{"formula": "YAl3B2N6", "sg": "P3m1", "case": "at 10 GPa", "xc": "r2SCAN", "directional harmonic mean hole mass ⟨1/mh*⟩⁻¹ [mₑ]": 0.771}
{"formula": "InB3P3As", "sg": "Cm", "xc": "WC", "electronic DOS in a window of about ±0.2 eV centered on the Fermi energy [states/eV per atom]": 0.046}
{"formula": "perovskite SrBiO3", "case": "shear strain of +0.75% between the [100] and [010] directions", "xc": "B3LYP", "calculated energy gap [eV]": 1.85}
{"formula": "NbMo3SSe7", "sg": "P3m1", "case": "+1.6% (0001) biaxial strain", "xc": "HSE06", "calculated energy gap [eV]": 0.00}
{"formula": "Rb2NaNF6", "sg": "Fm-3m", "case": "fixed Cs2NaNF6 cell", "xc": "HSE06", "effective mass of electrons [mₑ]": 1.42}
{"formula": "Ti3CrN4", "sg": "R-3m", "xc": "HSE06", "calculated energy gap [eV]": 0.00}
{"formula": "Y2C3N6", "sg": "R-3c", "case": "+3.6% (0001) biaxial strain", "xc": "PET-OMat-S (machine-learned potential)", "average volume per atom [Å3/atom]": 17.4}
{"formula": "B2NAs", "case": "sheet", "xc": "GLLB-SC", "calculated minimum direct band gap [eV]": 2.462}
{"formula": "ordered In0.75Al0.25P0.75As0.25", "sg": "Cm", "case": "+2.4% (010) biaxial strain", "xc": "r²SCAN+D3(BJ)", "effective mass of electrons [mₑ]": 0.09}
{"formula": "ordered Ga2.5Al1.5N3As", "sg": "Cm", "xc": "r2SCAN", "average distance from the N site to its 4 nearest neighbors [Å]": 1.974}
{"formula": "BeAl2P2", "sg": "P63/mmc", "xc": "r2SCAN", "remark": "doubtful: the cell is unstable against strain in DFT", "elastic tensor component C11 [GPa]": 8.04, "elastic tensor component C12 [GPa]": 198.8, "elastic tensor component C13 [GPa]": 33.07, "elastic tensor component C33 [GPa]": 198.0, "elastic tensor component C44 [GPa]": 9.51}
{"formula": "Ag2ZnSiTe4", "sg": "I-4", "xc": "SCAN0", "calculated energy gap [eV]": 2.40}